Calculations on a Si atom (bonded to 2 Si at 2.33 to 2.35 Å and 1 Ge at 2.38 Å; 2.6 Å from the defect's centre; 4.5 Å into the Si0.75Ge0.25 from the Si0.75Ge0.25/SiO2 interface at the channel's upper face) at a Si vacancy with added 3 H (charge 0; spin moment 1 μB; 2.9 Å into the Si0.75Ge0.25 from the Si0.75Ge0.25/SiO2 interface at the channel's upper face) in a stack of HfO<sub>2</sub> with an interfacial layer of SiO<sub>2</sub> on Si<sub>0.75</sub>Ge<sub>0.25</sub>(001) strained to match silicon with HSE06 (remark: one small model of the interface; the alloy is an ordered stand-in) yield an intrinsic-atomic-orbital (IAO) charge of Si (ground state) of -0.02 e.
With HSE06, we obtain for a Si atom (bonded to 4 O at 1.60 to 1.65 Å; 3.1 Å from the defect's centre; 1.7 Å into the amorphous SiO2 from the interface) at interstitial H (charge -1; 1.1 Å into the orthorhombic HfO2 from the interface) in a stack of orthorhombic HfO2(100) on amorphous SiO2 (remark: one small model of the interface) an intrinsic-atomic-orbital (IAO) charge of Si (ground state) of 1.78 e.
With HSE06, we obtain for a Si atom (bonded to 2 O at 1.65 to 1.66 Å and 2 N at 1.70 to 1.71 Å; 1.6 Å from the defect's centre; 1.3 Å into the amorphous Si3N4 from the interface) at an O vacancy (charge +2; 0.2 Å into the amorphous SiO2 from the interface) in a stack of SiO<sub>2</sub>/Si<sub>3</sub>N<sub>4</sub> stack (remark: one small model of the interface; the defect has rebonded away from its first site) an intrinsic-atomic-orbital (IAO) charge of Si (ground state) of 1.66 e.
With HSE06, we obtain for a Si atom (bonded to 3 Si at 2.33 to 2.38 Å and 1 Al at 2.41 Å; bonded to the added Al; 1.9 Å into the Si from the interface) at a Si dangling bond (backed by three Si, a model of the Pb1 centre) with Al in place of the Si (charge 0; 0.8 Å into the Si from the interface) in a stack of SiO2 on Si(001) (remark: one small model of the interface) an intrinsic-atomic-orbital (IAO) charge of Si (ground state) of -0.17 e.
With HSE06, we obtain for a Si atom (bonded to 4 O at 1.56 to 1.87 Å; 1.6 Å from the defect's centre; 4.6 Å into the amorphous SiO2 from the interface) at an O vacancy (charge +2; 5.7 Å into the amorphous SiO2 from the interface) in a stack of o-phase Hf<sub>0.5</sub>Zr<sub>0.5</sub>O<sub>2</sub>(100) on an amorphous SiO<sub>2</sub> layer (remark: one small model of the interface; the alloy is an ordered stand-in; includes a wider rearrangement of the stack) an intrinsic-atomic-orbital (IAO) charge of Si (ground state) of 1.86 e.
With HSE06, we obtain for a Si atom (bonded to 2 Si at 2.37 to 2.48 Å and 1 Ge at 2.40 Å; 2.0 Å from the defect's centre; 6.3 Å into the Si0.5Ge0.5 from the interface) at a Si vacancy (charge -1; spin moment 1 μB; 7.7 Å into the Si0.5Ge0.5 from the interface) in a stack of commensurately grown Si<sub>0.5</sub>Ge<sub>0.5</sub> on the (001) surface of silicon (remark: one small model of the interface) an intrinsic-atomic-orbital (IAO) charge of Si (ground state) of 0.05 e.
With HSE06, we obtain for a Si atom (bonded to 1 H at 1.54 Å, 1 O at 1.70 Å and 2 Si at 2.31 to 2.35 Å; bonded to the added H; 0.7 Å into the Si from the interface) at interstitial H (charge -1; 0.9 Å into the Si from the interface) in a stack of Al2O3 on Si(001) (remark: one small model of the interface) an intrinsic-atomic-orbital (IAO) charge of Si (ground state) of 0.70 e.
Calculations on a Si atom (bonded to 1 H at 1.72 Å and 4 Si at 2.33 to 2.52 Å; bonded to the added H; 7.4 Å into the Si from the Si/SiO2 interface at the channel's upper face) at interstitial H (charge -1; 7.4 Å into the Si from the Si/SiO2 interface at the channel's lower face) in a stack of Hf<sub>0.5</sub>Zr<sub>0.5</sub>O<sub>2</sub> on SiO<sub>2</sub>/Si(001) with HSE06 (remark: one small model of the interface) yield an intrinsic-atomic-orbital (IAO) charge of Si (ground state) of 0.07 e.
With HSE06, we obtain for an added Si atom (bonded to 3 As at 2.37 to 2.42 Å; 1.0 Å into the In0.5Ga0.5As from the interface) at a Ga dangling bond (backed by three As) with Si in place of the Ga (charge +1; spin moment 1 μB; 1.0 Å into the In0.5Ga0.5As from the interface) in a stack of Al<sub>2</sub>O<sub>3</sub> layer on the (110) surface of In<sub>0.5</sub>Ga<sub>0.5</sub>As (remark: one small model of the interface; the alloy is an ordered stand-in) an intrinsic-atomic-orbital (IAO) charge of Si (ground state) of 0.20 e.
Calculations on a Si atom (bonded to 3 O at 1.62 to 1.69 Å and 1 Si at 2.48 Å; 1.2 Å from the defect's centre; 3.7 Å into the amorphous SiO2 from the interface) at an O vacancy (charge 0; 2.6 Å into the amorphous SiO2 from the interface) in a stack of SiO<sub>2</sub> layer on the 4H-SiC(1-100) surface with HSE06 (remark: one small model of the interface) yield an intrinsic-atomic-orbital (IAO) charge of Si (ground state) of 1.44 e.
Calculations on a Si atom (bonded to 4 O at 1.60 to 1.61 Å; 1.3 Å into the amorphous SiO2 from the interface) in a stack of SiO2 on diamond(111) with HSE06 (remark: one small model of the interface) yield an intrinsic-atomic-orbital (IAO) charge of Si (ground state) of 1.82 e.
With HSE06, we obtain for a Si atom (bonded to 2 O at 1.65 to 1.68 Å, 1 N at 1.79 Å and 1 Si at 2.43 Å; 2.1 Å from the defect's centre; 1.5 Å into the amorphous Si4O5N2 from the interface) at an O vacancy with added H (charge +1; 0.1 Å into the Si from the interface) in a stack of Si4O5N2 on Si(001) (remark: one small model of the interface) an intrinsic-atomic-orbital (IAO) charge of Si (ground state) of 1.39 e.